Compound & Symmetry & Method & DOS near E$_F$ (about ±0.2 eV) [states/eV per atom] & Electron spin polarization in an energy window around E$_F$ [%] & Maximum local spin moment [μ_B] \\
\hline
Co$_2$IrNi$_3$Ga$_2$ intermetallic & #115 & BEEF-vdW & 0.781 & -49.52 & 1.536 \\